As on C's site next to interstitial C in C (Fd-3m) (charge 0, Cs symmetry, local vibrational mode: the 3rd highest of 4 found about its light atoms) was studied in PBEsol at r²SCAN's lattice (remark: the defect's name may not fit its relaxed structure; the defect has a further local mode, which wasn't calculated), where its harmonic frequency equals 1452 cm⁻¹.
gaseous N(OH) (name: hydroxonitrogen) was studied in ωB97X-D3(BJ), where its harmonic vibrational frequency of mode 1 of 3 (ascending order) equals 1157 cm⁻¹, its harmonic vibrational frequency of mode 2 of 3 (ascending order) equals 1270 cm⁻¹ and its harmonic vibrational frequency of mode 3 of 3 (ascending order) equals 3705 cm⁻¹.
Within r²SCAN+rVV10, the band of the Mo-O stretch of O bonded to Mo and Si (mixed with the skeletal bend at Si bonded to O and three Si; one mode per cell) at the reacting site after the step MoO2Cl2 → MoO2Cl* + Cl* on clean p(2×2)-reconstructed Si(100) surface with asymmetric dimers (1.2 nm² per periodic cell) (remark: the product may have lower forms) is found to have a harmonic vibrational frequency of 598 cm⁻¹.
A carbon–oxygen defect pair (C_i–O_i) in 4H-silicon carbide (4H polytype, charge +1, Cs symmetry, local vibrational mode: the highest of 4, mainly a stretch of C-C) was studied in HSE06 at r²SCAN's lattice, where its harmonic frequency equals 1452 cm⁻¹.
Ga on Si's site next to interstitial H in zinc-blende SiGe (F-43m) (an ordered alloy, charge 0, Cs symmetry, local vibrational mode: the 4th highest of 4 found about its light atoms, mostly of atoms other than the defect's H, in a phonon gap) was studied in r²SCAN (remark: its lab check passed, but had no case like this), where its harmonic frequency equals 287 cm⁻¹.
The band of the torsion of OH bonded to Ga (mixed with the Ga-O stretch of OH2 bonded to Ga; the 3rd highest in wavenumber of 4 such; 2 modes per cell) on (0001) surface of GaN with three quarters of the outermost gallium atoms bonded to OH and the remainder to H2O (1.0 nm² per periodic cell) was studied in rev-vdW-DF2 (remark: the slab has an unscreened polarization field), where its mean harmonic wavenumber weighted by IR intensity equals 449 cm⁻¹.
Within rev-vdW-DF2, the band of the antisymmetric N-H stretch of NH2 bonded to Mo (mixed with the antisymmetric N-H stretch of NH2 bonded to Si; one mode per cell) at the reacting site after the step N-MoF5* + NH3 → N-MoF4(NH2)* + HF (earlier: MoF6 binds at N-H and loses F as HF; one surface proton had also moved) on β-Si3N4(0001) with 6.0 NH2 and 6.0 NH per nm² (1.5 nm² cell) (remark: such values missed their lab check in r2SCAN+rVV10; the product may have lower forms) is found to have a harmonic vibrational frequency of 3507 cm⁻¹.
The band of the rock of CH3 bonded to N (mixed with the rock of CH3 bonded to C; rock of CH2 bonded to C and N; the higher in wavenumber of 2 such; 3 modes per cell) at the reacting site after the step O-H* + Hf(NEtMe)4 → O-Hf(NEtMe)3* + HNEtMe on (101)-oriented alpha-cristobalite SiO2 with 4.9 Q3 Si-OH surface sites per nm² (1.6 nm² per periodic cell) was studied in rev-vdW-DF2 (remark: such values missed their lab check in r2SCAN+rVV10; the product may have lower forms), where its mean harmonic wavenumber weighted by IR intensity equals 1206 cm⁻¹.
Within rev-vdW-DF2, the band of the scissor of NH2 bonded to Al and Hf (mixed with the scissor of NH2 bonded to Al; one mode per cell) at the reacting site after the step N-H* + HfCl4 → N-HfCl3* + HCl on AlN(10-10) surface with each top-layer Al capped by one NH2 and each top-layer N by one H (0.9 nm² per periodic cell) (remark: the product may have lower forms) is found to have a harmonic vibrational frequency of 1504 cm⁻¹.
gaseous MnOBr⁺ (sextet, rearranged, cation of: bromooxomanganese) was studied in ωB97X-D3(BJ), where its harmonic vibrational frequency of mode 1 of 3 (ascending order) equals 171 cm⁻¹, its harmonic vibrational frequency of mode 2 of 3 (ascending order) equals 624 cm⁻¹ and its harmonic vibrational frequency of mode 3 of 3 (ascending order) equals 651 cm⁻¹.
The band of the O-H stretch of OH bonded to two Al (one mode per cell) at the reacting site after the step O-H* + MoOCl4 → O-MoOCl3* + HCl on hydroxylated alpha-Al2O3 (0001) carrying 15.3 × 10¹⁴ bridging OH/cm² (1.4 nm² per periodic cell) was studied in PBEsol (remark: such values missed their lab check in r2SCAN+rVV10; the product may have lower forms), where its harmonic vibrational frequency equals 3722 cm⁻¹.
Within ωB97X-D3(BJ), gaseous BeI2⁻ (doublet, anion of: beryllium diiodide) is found to have a harmonic vibrational frequency of mode 1 of 3 (ascending order) of 80 cm⁻¹, a harmonic vibrational frequency of mode 2 of 3 (ascending order) of 385 cm⁻¹ and a harmonic vibrational frequency of mode 3 of 3 (ascending order) of 535 cm⁻¹.
Within HSE06 at r²SCAN's lattice, N on O's site next to N on O's site in InGaZnO4 (P2/m) (Ga and Zn ordered in rows, charge +1, Ci but nearly C2h symmetry, local vibrational mode: the highest of 3 found about its light atoms, mainly a stretch of N-N) (remark: its lab check passed, but had no case like this; the defect has a further local mode, which wasn't calculated) is found to have a harmonic frequency of 1091 cm⁻¹.
gaseous NF2Cl⁻ (doublet, in loosely held pieces, anion of: chlorodifluoroamine) was studied in ωB97X-D3(BJ), where its harmonic vibrational frequency of mode 1 of 6 (ascending order) equals 73 cm⁻¹, its harmonic vibrational frequency of mode 2 of 6 (ascending order) equals 77 cm⁻¹, its harmonic vibrational frequency of mode 3 of 6 (ascending order) equals 152 cm⁻¹, its harmonic vibrational frequency of mode 4 of 6 (ascending order) equals 582 cm⁻¹, its harmonic vibrational frequency of mode 5 of 6 (ascending order) equals 955 cm⁻¹ and its harmonic vibrational frequency of mode 6 of 6 (ascending order) equals 1088 cm⁻¹.
Within ωB97X-D3(BJ), gaseous NCl2 (name: nitrogen dichloride) is found to have a harmonic vibrational frequency of mode 1 of 3 (ascending order) of 340 cm⁻¹, a harmonic vibrational frequency of mode 2 of 3 (ascending order) of 724 cm⁻¹ and a harmonic vibrational frequency of mode 3 of 3 (ascending order) of 763 cm⁻¹.
The band of the Ge-P stretch of PH2 bonded to Ge (mixed with the motion of the slab's own bonds; one mode per cell) at the reacting site after the step PH3(g) → PH2* + H* (at two bonded surface atoms (bare Ge and bare Ge)) on otherwise H-covered Ge(110) (1.4 nm² cell) was studied in PBEsol (remark: the product may have lower forms), where its harmonic vibrational frequency equals 331 cm⁻¹.